Computed values

DFT-r2SCAN gives CrTi2Te4 in C2/m, #12 (uud state) (remark: doubtful) an energy relative to the ferromagnetically initialized state of 63.76 meV per Cr atom.